Computed values

PBE gives the (110) CoPtNiAl3 surface [C2/m] (film 4.9 angstroms in thickness) a D(E) averaged from about 0.2 eV below to about 0.2 eV above EF of 0.526 states/eV per atom and a largest atomic spin magnetic moment of 0.000 μ_B.

PBE predicts that the (001) PdNiSi2 surface [P2_1/m] (film 17.5 angstroms in thickness) has a D(E) averaged from about 0.2 eV below to about 0.2 eV above EF of 0.369 states/eV per atom.

PBEsol predicts that the (110) EuS surface [Fm-3m] (film 6.1 angstroms in thickness) has a D(E) averaged from about 0.2 eV below to about 0.2 eV above EF of 1.691 states/eV per atom, a degree of spin polarisation around EF of 99.97 % and a largest atomic spin magnetic moment of 6.657 μ_B.

PBEsol predicts that a substitutional S impurity at the Br site in RuIrBr6 [P-31m] (1 of 18 replaced) has a D(E) averaged from about 0.4 eV below to about 0.4 eV above EF of 0.498 states/eV per atom.